{"compound": "MgCd₂Zn₃Te₆", "space_group": "P3m1", "method": "DFT (PBEsol)", "conduction-band effective mass [m₀]": 0.08}
{"compound": "Cd₆TeSe₅", "space_group": "P31m", "method": "TM", "conduction-band effective mass [m₀]": 0.08}
{"compound": "CsSnGaF₆", "space_group": "P1", "method": "DFT-LDA", "conduction-band effective mass [m₀]": 0.87}
{"compound": "HfSnS₄", "space_group": "I4̄", "method": "TASK", "conduction-band effective mass [m₀]": 0.64}